compound, symmetry, method, mean atomic volume [Å³/atom]
monoclinic BaCr2VO6, C2/m, r²SCAN+U, 12.4
monoclinic TiWO5, Cm, r2SCAN, 13.2